Calculated properties

crystal	symmetry	system	theory	remark	result
InGaSb2	P3m1	+1% biaxial strain in the (0001) plane	PET-OMat-S+D3(BJ) (machine-learned potential)	-	strain energy 1.803 meV atom⁻¹; avg. in-plane stress (+ = tension) 0.891 GPa
Ba2ZrTiO6	P4/mmm	+1% biaxial strain in the (100) plane, other dimensions held	DFT (PBEsol)	-	strain energy 3.107 meV atom⁻¹; avg. in-plane stress (+ = tension) 3.869 GPa
ordered NiGe0.5Si0.5	No. 4	+1% biaxial strain in (001), no Poisson relaxation	PET-MAD-S 1.6 (machine-learned potential)	doubtful: it relaxed to a cell whose proportions differ from the given one's by over 8%	strain energy 2.346 meV atom⁻¹; avg. in-plane stress (+ = tension) 3.013 GPa
CaMgCl4	C2/m	-1% uniaxial strain along [010]	PBE+D3	-	strain energy 0.390 meV atom⁻¹; uniaxial stress (tension positive) -0.487 GPa
bcc tantalum	-	ε_[110] = +0.8%, uniaxial	SevenNet-l3i5 (machine-learned potential)	-	strain energy 0.191 meV atom⁻¹; uniaxial stress (tension positive) 0.405 GPa
MoTe2	-	sheet, +2% uniaxial strain in its plane, at right angles to a shortest lattice vector	DFT (PBE)	-	strain energy 3.255 meV atom⁻¹; 2D uniaxial stress σ (positive in tension) 1.207 N/m
Si4Ge3C	No. 215	biaxial ε∥ = -3%, (001) plane	PET-MAD-S 1.6 (machine-learned potential)	-	strain energy 18.52 meV atom⁻¹; avg. in-plane stress (+ = tension) -5.596 GPa
AgAuF4	I4/mcm	-2% biaxial strain in the (001) plane	PET-OMat-S+D3(BJ) (machine-learned potential)	-	strain energy 2.074 meV atom⁻¹; avg. in-plane stress (+ = tension) -1.118 GPa
MgCdZnO3	No. 164	biaxial ε∥ = -1%, (11-20) plane	SevenNet-l3i5 (machine-learned potential)	-	strain energy 1.724 meV atom⁻¹; avg. in-plane stress (+ = tension) -2.503 GPa
Fe2PtNi	No. 65	biaxial ε∥ = +1.5%, (010) plane	DFT (PBEsol)	doubtful	strain energy 5.601 meV atom⁻¹
In3Ga2P4As	R3m	+1.5% uniaxial strain along [0001]	DFT (PBE)	-	strain energy 1.888 meV atom⁻¹; uniaxial stress (tension positive) 1.683 GPa
ZnIn2S4 (zinc indium sulfide)	No. 227	+1.6% [111] uniaxial strain, lateral dimensions fixed	DFT (LDA)	-	strain energy 2.156 meV atom⁻¹; uniaxial stress (tension positive) 2.229 GPa